PBEsol at r2SCAN's lattice run on wurtzite zinc monoxide, N-for-O substitution (NO), charge -1, C3v symmetry, local vibrational mode: the 2nd highest of 3, mainly a stretch of Zn-N (remark: its lab check passed, but had no case like this) finished: mode frequency (harmonic) = 609 cm⁻¹
optB88-vdW on rev-vdW-DF2 geometries run on bare Cu(111), ordered monolayer of the phosphonic acid C8H19O3P (R-PO(OH)2 → RPO3H* + ½ H2, R = octyl), 5.21 molecules per nm², 2 per cell (remark: not checked against measurements) finished: ΔE_rxn per molecule (vs uncoated surface + gas, negative if favourable) = -2.27 eV
rev-vdW-DF2//r2SCAN+rVV10 run on beta-PbF2 (111), reaction Pb* + 2 F* → Pb vacancy + PbF2(g) at a top Pb atom (originally bonded to 7 F), 1.35 nm² surface cell (remark: not checked against measurements; the vacancy's form may be peculiar to r2SCAN+rVV10) finished: ΔE_des of the etch product = 3.33 eV
DFT-r2SCAN run on the Σ99 (557)[1-10] symmetric tilt grain boundary in diamond-cubic Ge (remark: not checked against measurements) finished: Griffith work of fracture of the perfect crystal on the boundary planes = 2.34 J m⁻²
ωB97X-D3(BJ) run on gaseous AlMe2(tBu), name: (tert-butyl)dimethylaluminium finished: distance from the Al centre to the nearest ligand C atom = 1.956 Å, longest center-to-ligand Al–C distance = 1.970 Å, minimum bond angle θ(C–Al–C) = 119 degrees, largest C–Al–C bond angle = 123 degrees
ωB97M-V//ωB97X-D3(BJ) run on gas-phase dissociation Zr(NHMe)(OMe)3⁺ → Zr(NHMe)(OMe)2 + OCH3⁺ (rearranged) (remark: not checked against measurements) finished: dissociation energy at 0 K = 4.47 eV
scalar-relativistic CCSD(T) run on isolated neutral Pd–Cd atom pair, pair energy minus the sum of the isolated-atom energies, lowest state found (remark: not checked against measurements) finished: potential energy of interaction with the atoms 0.9 Å apart = 376.6 eV, potential energy of interaction with the atoms 1 Å apart = 243.7 eV, potential energy of interaction with the atoms 1.1 Å apart = 159.5 eV, potential energy of interaction with the atoms 1.2 Å apart = 104.8 eV, potential energy of interaction with the atoms 1.3 Å apart = 68.77 eV, potential energy of interaction with the atoms 1.4 Å apart = 44.71 eV
RPBE ΔSCF on r2SCAN+rVV10 geometries run on gaseous trimethoxy(phenyl)silane (SiPh(OMe)3), C atom (bonded to H and 2 C; C-C 1.39 Å; the lower in binding energy of 2 such; one of 2 alike), isolated molecule finished: C 1s core ionization energy (vacuum-level reference, calibrated using one measured peak) = 290.03 eV, ΔEB(C 1s) relative to C bound to 4 H in CH4(g) = -0.81 eV
DFT-HSE06 run on vacant O site near the interface of SiO2 on both polar faces of GaN, amorphous SiO2 on GaN(0001) (Ga face), interface no. 1, 2.5 Å from the interface into the SiO2, site with 2 Si nearest neighbours (remark: one site in one model; a lower state of another sort isn't counted; the defect moves or rebonds away from this site; a charge may be bound only by the small cell; this method missed its lab check; includes rebonding) finished: offset ΔQ of the potential energy minima in the configuration coordinate diagram, +2/0 = 9.4 amu^½ Å
DFT-r2SCAN run on 3C-carborundum, Ga-for-Si substitution (GaSi) finished: Ga–C nearest-neighbour bond length for charge -1 = 1.99 Å, Ga displacement from the ideal lattice site, charge state -1 = 0.00 Å
HSE06 ΔSCF on r2SCAN+rVV10 geometries run on amorphous HfO2 with 6.7 OH per nm², C atom (in C11H24HfN3; bonded to H, 2 C and Hf; one of 5 alike) of reacted HfCp(NMe2)3 (split into C9H17HfN2 (on O) and C2H7N (with H from the slab, with no bond to the surface)), coverage 0.84 per nm² (remark: not checked against measurements; one small patch, and a learned potential made the glass; other products may be lower) finished: C 1s XPS chemical shift vs. C bonded to H, 2 C and Hf in the free HfCp(NMe2)3 molecule = -1.67 eV
rev-vdW-DF2 on r2SCAN+rVV10 geometries run on organosilicate glass (SiCOH) with two methyl groups to three Si (modelled as Si27C18O45H54), reaction Si-CH3 + H2 → Si-H + CH4 of one molecule with one Si-CH3 bond, at one 1.84 Å bond picked for a low transition state, with the attacked Si bonded to 3 O and 1 C, and the leaving C to 3 H and 1 Si at angles of 110°, 111° and 112° to the bond (remark: not checked against measurements; the glass is a bond-switching model) finished: E(pre-reaction complex) − E(empty glass) − E(free molecule) = -0.12 eV
r2SCAN+rVV10//rev-vdW-DF2 run on atomic Ru adsorbed on Ru(0001) (remark: the same calculation in rev-vdW-DF2 missed its lab check) finished: formation energy with respect to Ru(s) = 1.37 eV
ωB97M-V/SMD//B3LYP-D4 with 12 explicit outer waters and a learned potential's vibrations run on aqueous conversion of [Cu(C2H2O2S)(H2O)2]⁻ (T-shaped, singlet, ligand bound by 1 thiol S) to [Cu(C2H2O2S)(H2O)]⁻ (T-shaped, singlet, ligand bound by 1 carboxyl O and 1 thiol S), balanced by liquid water; ligand, in any protonation state: thioglycolate (remark: not checked against measurements; unsure by about 10 kJ/mol) finished: Gibbs energy change under standard-state conditions at 25 °C = 12.0 kJ/mol
ωB97M-V/C-PCM//B3LYP-D4 with no outer waters run on reaction of [Ca(H2O)9]²⁺ with NO3⁻ in water to give [Ca(NO3)(H2O)6]⁺ and 3 H2O, ligand, in any protonation state: nitrate (remark: the same calculation in ωB97M-V/SMD missed its lab check) finished: log10 of the association constant at 25 °C = 4.8
DFT-r2SCAN run on tungsten at the Σ13 (510)[001] symmetric tilt boundary of body-centered cubic Mo, ground-state solute position, one solute per 0.76 nm² of boundary finished: nearest Mo neighbour distance from the W solute = 2.64 Å, Bader charge of solute W = -0.16 e, atomic volume of the W solute (Voronoi) = 16.0 Å³
rev-vdW-DF2 run on WCl6/W(110) adsorption system (remark: this method missed its lab check on binding energies; some starts fell apart, so it may be short-lived) finished: G_ads (harmonic), 10 Pa, 200 °C = -1.94 eV, G_ads (harmonic), 10 Pa, 300 °C = -1.70 eV, G_ads (harmonic), 10 Pa, 400 °C = -1.47 eV
PBEsol (partly with r2SCAN force constants) + T-matrix and Boltzmann transport run on boron nitride [F-43m, No. 216], F-for-N substitution (FN), defects of charge +2 at 1 × 10²⁰ cm⁻³, no scattering by free electrons or holes (remark: the same calculation in r2SCAN missed its lab check on dopants that give free carriers; the defect's scattering is probably a little low) finished: average inverse phonon lifetime due to defects at 3 THz = 0.48 ns⁻¹, average inverse phonon lifetime due to defects at 4 THz = 2.1 ns⁻¹, average inverse phonon lifetime due to defects at 6 THz = 80 ns⁻¹, average inverse phonon lifetime due to defects at 8 THz = 71 ns⁻¹, average inverse phonon lifetime due to defects at 12 THz = 51 ns⁻¹, average inverse phonon lifetime due to defects at 16 THz = 98 ns⁻¹
r2SCAN+rVV10 run on fluorosilicate glass (SiOF) with 7 atomic percent fluorine (model composition Si36F8O68), one N2 molecule, at the bottleneck of one simulation cell, within a ring of 11 Si and 11 O, centered 2.09 Å from the nearest atom of the unperturbed glass, shortest contact N···O 2.66 Å (remark: the glass is a bond-switching model) finished: hopping distance for the barrier crossing = 8.8 Å, largest net atomic displacement in the glass network on barrier crossing = 0.3 Å, ΔE‡ for that one hop from the shallower to the deeper site (coarser settings) = 0.70 eV, activation energy for that single hop out of the deeper well (coarser computational settings) = 0.83 eV
r2SCAN with a full core hole run on InGaZnO4 in the amorphous state, O atom (neighbours Ga at 1.83 Å (which has 4 O), Zn at 1.87 Å (4 O), In at 2.18 Å (6 O)), pristine, quenched model 2, 1 eV broadening, energies calibrated against the measured ZnO peak (remark: not checked against measurements; a learned potential made the glass) finished: peak absorption cross section at the oxygen K edge (1st peak out of 4) = 0.77 Mb, O K-edge XANES peak height (absolute cross section, 2nd of 4 peaks) = 1.04 Mb, O K-edge XANES peak cross-section (peak 3 of 4) = 0.43 Mb, σ_peak (O K-edge, peak 4 of 4) = 0.41 Mb
r2SCAN+rVV10 run on Co(0001) with adsorbed Cr(CO)6 and no other surface species or termination layer, adsorbed without dissociation, 1.19/nm² finished: slab deformation energy = 0.38 eV, deformation energy of the adsorbate = 3.52 eV, interaction energy between the distorted adsorbate and distorted surface = -5.98 eV, nonlocal dispersion contribution to the adsorption energy = -0.95 eV
DFT-r2SCAN run on Si substituting for Co at the coincidence interface of B20 CoSi(001) with Ru(0001), substituting on the most open Co site, one antisite atom per 0.96 nm², matched at 5:15 surface cells, rotated by 11.6°, Ru strained by 2.5% and -1.4% (remark: not checked against measurements; an idealized interface, with no sites tried inside the Ru; the host has moments that may be an artifact; the interface was relaxed in a higher electronic state; the antisite atom relaxes over 1 Å off that site) finished: energy of the segregated solute minus that of the solute on a substitutional site in bulk CoSi = -2.14 eV
DFT-HSE06 run on alpha-quartz SiO2 [P3221], C on Si's site next to Ge on Si's site, charge -1, spin 1/2, about C1 symmetry, nucleus: C with 4 O at 1.32 to 1.42 Å, part of the defect, 2.9 Å from the atom with the most spin (remark: this charge is never the stable one) finished: ¹³C hyperfine A-tensor eigenvalue closest to zero = -4.73 MHz, intermediate-magnitude principal value of the ¹³C hyperfine tensor = -8.01 MHz, principal ¹³C hyperfine coupling constant of largest magnitude = -10.1 MHz, core-polarization correction to the ¹³C Fermi-contact hyperfine coupling = -0.30 MHz
ωB97X-D3(BJ) run on pre-reaction complex of the gas-phase reaction MoO2Br2 + SiF(OSiH3)3 → MoO2BrF + SiBr(OSiH3)3, singlet; second reactant: a molecular model of a fluoride; surface modeled: silica finished: r_Si–Br (bond formed during the reaction) = 4.14 Å, Mayer bond order for the silicon–bromine bond established in the course of the reaction = 0.00